compound, space group, case, theory, remark, result, measured
Ag37Bi2, P-3, "(0001) surface, slab: large", "learned potential, on a structure that it relaxed and DFT didn't", -, "adsorption energy of S by a learned potential, on a structure that it relaxed and DFT didn't 0.44 eV", -
Ce2 O4 Sr1, P63/mmc, -, r2SCAN, -, shear modulus 38 GPa; Young's modulus 100 GPa, -
Mg3TeO6, Ia-3, -, HSE06, -, calculated least direct gap 4.30 eV; density 4.54 g/cm³; energy above competing phases 29 meV/atom, "Mg3TeO6 (R-3): density 4.45 g/cm³ (single crystal, X-ray density, X-ray diffraction)"
Ca1 Mo1 S4, C2/m, -, DD-RSH-CAM, -, calculated band gap by DD-RSH-CAM 2.47 eV, -
Cd6Si2As5Cl5, C2, -, r2SCAN, -, bulk modulus 32 GPa, -
Ca2 Mg1 Mo1 O6, R3, -, r2SCAN, -, formation energy -2.9 eV/atom, -
ZrZn3, Pm-3m, (221) surface, r2SCAN, -, surface energy 1.6 J/m2, -
In3 K3 Rh9 Sn8, R-3m, -, r2SCAN+rVV10, -, shear modulus 23 GPa; Young's modulus 58 GPa, -
Cs2Hf11TaTe8, Cmmm, -, r2SCAN+rVV10, -, surface energy of the lowest termination of the easiest face 0.27 J/m², -
Y2Pd, Pnma, (010) surface, r2SCAN, -, work function 3.1 eV, -
Al1 O4 Pr1 Sr1, I4mm, -, r2SCAN, 4f levels left out, calculated least direct gap 3.93 eV, -
Ac1 O4 V1, I41/amd, -, HSE06, -, calculated least direct gap 4.74 eV, -
K3Sc3Po2Se4, C2/m, -, r2SCAN, -, volume 29 Å³/atom, -
F31 Ge16 H1, P1, -, r2SCAN+D4, -, net magnetic moment 0.0 μB/atom, -
Al7 Cu24 Pb1, Fm-3m, -, r2SCAN, -, shear modulus 35 GPa; Young's modulus 97 GPa, -
B4 Pt9 Re3, P-62m, -, r2SCAN, -, volume 13 Å³/atom, -
Hf5 Pd3, P4/mmm, -, r2SCAN, -, density 13.18 g/cm³; energy above competing phases 30 meV/atom; cohesive energy 6.04 eV/atom; states at Fermi level 0.73 per eV per atom, -
Sr3Ge2Sb4, P21/c, -, r2SCAN, -, electronic permittivity by r2SCAN 11.84, -
Ni1 Rb2 Se2, Immm, -, r2SCAN, -, calculated band gap 0.8 eV, -
As2 O9 Sr5, P21, -, HSE06, -, volume 17 Å³/atom, -
Ge2 Pd6 Te1, P-62c, -, r2SCAN+rVV10, -, density 10.58 g/cm³; cohesive energy 4.57 eV/atom; states at Fermi level 0.421 per eV per atom, -
S8 Si3 Zr1, P21/c, -, HSE06, -, calculated least direct gap 1.72 eV; calculated band gap with spin-orbit coupling 1.58 eV, -
Mg1 Si1 Sm1, P-62m, -, r2SCAN, -, formation energy -0.6 eV/atom, -
Cu1 Ge2 Ni1, Pmma, -, r2SCAN, -, volume 14 Å³/atom, -